With PBE+D3(BJ), we obtain for a Bi-on-Sn substitution in Se4SnTi (P2/m, no. 10) (1 in 4) an a-axis lattice constant of 5.780 Å, a cell length b of 3.680 Å, a c-axis length of 6.636 Å, a ⟨d_NN⟩ (dopant site, 6-fold coordination) of 2.856 Å and a volume change per atom of 1.253 %. Calculations on Bi4ClO4P (010) (C2/m, no. 12) (7.8 Å film) with WC yield an E_vac − E_VBM of 4.5 eV. With DFT-r2SCAN, we obtain for Ag2Mg3Te4 (P-43m, no. 215) a calculated widest band gap in the vicinity of the Fermi level of 1.346 eV and a calculated energy gap between occupied and unoccupied states of 1.346 eV. Calculations on MgCd4Se5 (Cm) with DFT-PBE yield an average electron effective mass of 0.08 m_e. Calculations on TaSnS2Se2 (Pm) with DFT (LDA) yield a DOS near E_F (about ±0.2 eV) of 0.418 states/eV per atom. Calculations on Sc2AlRu (P4/mmm) with PET-OMat-S (machine-learned potential) (remark: doubtful: the cell and its end members may not have kept one structure) yield a mixing enthalpy with respect to Pm-3m ScRu and Pm-3m ScAl of -38.13 meV atom⁻¹. With AM05, we obtain for a (110)-oriented film of GeNiSi (about 8 Å thick, with Fe for the outermost Si) a magnetization M of 0.5 μB/atom. With DFT-PBEsol, we obtain for Si8TaTi2V (C222, no. 21) a calculated E_gap of 0.0 eV. With DFT-PBEsol, we obtain for a neutral missing Al atom in ordered Ga0.5Al0.5N (P3m1, no. 156) (36-atom cell, from the pure elements) (remark: doubtful) a ΔE_f of 9.4 eV. With DFT-PBE, we obtain for a neutral missing O atom (next to 2 Nb and 2 Ta) in BaNb2O6Ta (Amm2, no. 38) (30-atom cell, from the pure elements) (remark: doubtful: it includes the strain energy of another functional's geometry) a ΔE_f of 4.7 eV. Calculations on an ultrathin sheet of As2PbSi (R3m, no. 160) (3 layers) with DFT (LDA) (remark: doubtful) yield an E_vac − E_F of 3.7 eV. With PBE+D3(BJ), we obtain for LiZn (110) (Pm-3m, no. 221) (8.6 Å film) (remark: doubtful: it includes the strain energy of another functional's geometry) a surface energy per unit area of 1.1 J/m². Calculations on an ultrathin sheet of MoPtS3Se (Pm, no. 6) (1 layer) with r2SCAN+rVV10 (remark: doubtful) yield an E_vac − E_VBM of 6.0 eV. Calculations on the (010) surface of orthorhombic PtSi (Pnma) (7.3 Å film) with optB86b-vdW (remark: doubtful: it includes the strain energy of another functional's geometry) yield a surface energy per unit area of 1.7 J/m². Calculations on neutral antisite Rh on the Cu sublattice (site 1 of 2) in Cu6IrRh (P-6m2, no. 187) (24-atom cell) with DFT-r2SCAN yield a mean outward displacement of first-shell atoms from the defect site of 0.021 Å and a largest displacement of a host atom of 0.044 Å. With PET-OMAD-S (machine-learned potential), we obtain for a Ge-on-Si substitution (10-fold site) in CoNiSi4 (R-3m, no. 166) (1 in 16) a substitutional energy of 0.7 eV.